{"formula": "tetragonal Mn4Si7(111)", "sg": "No. 116", "case": "spin polarization neglected", "xc": "PBEsol", "remark": "may be polar", "γ_surf [J/m²]": 2.7}
{"formula": "cubic MnPt7(111)", "sg": "No. 225", "xc": "RPBE", "hydrogen adsorption energy calculated with the RPBE functional [eV]": -0.42, "oxygen adsorption energy calculated with the RPBE functional [eV]": 0.94, "RPBE adsorption energy of H relative to that of O [eV]": -1.36}